Computed values

amorphous InGaZnO4, O atom (of a hydroxyl; neighbours Zn at 1.94 Å (which has 4 O), In at 2.14 Å (6 O), Zn at 2.14 Å (5 O); H at 0.986 Å; 0.99 Å from the defect) at interstitial H (charge +1; as a hydroxyl; nearest metals In at 2.4 Å, Zn at 2.5 Å, Zn at 2.6 Å, In at 2.6 Å and Ga at 2.7 Å), 1 eV broadening, energy scale calibrated to ZnO's measured peak / r2SCAN with half a core hole (remark: such values missed their lab check; a learned potential made the glass) / O K-edge absorption onset at a cross section of 0.25 Mb: 534.17 eV / centroid energy of the O K-edge absorption spectrum between 528 and 548 eV: 540.28 eV / 1st peak energy in O K-XANES (of 2 peaks): 535.9 eV / position of the 2nd of 2 oxygen K-edge absorption peaks: 539.8 eV
amorphous In-Ga-Zn oxide (In:Ga:Zn = 2:1:1), O atom (neighbours Zn at 1.83 Å (which has 3 O), In at 2.06 Å (5 O), In at 2.17 Å (6 O)), defect-free, quenched sample 1, 1 eV broadening, energy scale calibrated to ZnO's measured peak / r2SCAN with half a core hole (remark: such values missed their lab check; a learned potential made the glass) / O K-edge absorption onset at a cross section of 0.25 Mb: 531.27 eV / centroid energy of the O K-edge absorption spectrum between 528 and 548 eV: 538.79 eV / 1st peak energy in O K-XANES (of 3 peaks): 533.6 eV / position of the 2nd of 3 oxygen K-edge absorption peaks: 538.2 eV / energy position of peak 3 of 3 in the O K-edge absorption spectrum: 541.5 eV